First-principles data

When F6K2LiSn (No. 166) is calculated with r²SCAN, the effective mass of electrons in the (001) plane is 0.99 m_e and the electron effective mass along [001] is 6.2 m_e.
When CFLaN2 (No. 63) is calculated with r²SCAN, the electron m* (∥ b) is 0.91 m_e, the electron effective mass along [001] is 0.91 m_e and the conduction-band effective mass along a is 1.2 m_e.
When NaVWO6 (Cm) is calculated with r²SCAN, the electron m* (∥ b) is 3.6 m_e and the conduction-band effective mass at 5° from the a axis is 33 m_e.
When O3SnSr (No. 74) is calculated with r²SCAN, the conduction-band effective mass along a is 0.30 m_e, the electron m* (∥ b) is 0.35 m_e and the electron effective mass along [001] is 0.37 m_e.